Computed values

At the r2SCAN+rVV10 level, titanium tetrafluoride in I4/mmm shows a formation energy of -3.61 eV per atom. When TiF4 (Pnma) is measured, the formation enthalpy is -1649.3 kJ/mol (298.15 K).
At the r2SCAN+rVV10 level, C4H12AgCsN2O8S4 in C2/c shows a formation energy of -0.62 eV per atom.
According to r2SCAN+U, CsPbPuI6 in P312 has a formation energy of -1.32 eV per atom.
At the r2SCAN meta-GGA level, CaZnNp2O8 in Cmmm shows a formation energy of -2.86 eV per atom.
According to r2SCAN meta-GGA, Na[B(OH)3][B3O3F2(OH)2] in P-1 has a formation energy of -2.11 eV per atom.
According to r2SCAN meta-GGA, CaNiPd in Imma has a formation energy of -0.43 eV per atom.
At the r2SCAN meta-GGA level, Ba2BiGaO6 in Fm-3m shows a formation energy of -2.16 eV per atom.
At the r2SCAN+rVV10 level, AlHTe in P1 shows a formation energy of -0.28 eV per atom.
At the r2SCAN meta-GGA level, La2FeSi2 in C2/m shows a formation energy of -0.58 eV per atom.
According to r2SCAN meta-GGA, Co5Ge3 in Cmmm has a formation energy of 0.02 eV per atom.
According to r2SCAN meta-GGA, Sc3RuGa2Al3 in P-62m has a formation energy of -0.72 eV per atom.
At the r2SCAN meta-GGA level, Fe3Pd12Al in P4/mmm shows a formation energy of -0.27 eV per atom.